Ir2Si (space group Pnma), copper on the silicon site (Cu_Si), x_Cu = 12.5%
functional: DFT-LDA
density of states within about 0.4 eV of the Fermi energy: 0.551 states/eV per atom

(100) Ti2PtAl3 surface (space group Cmmm), t_film = 9.5 Å
functional: r²SCAN
work function Φ: 4.06 eV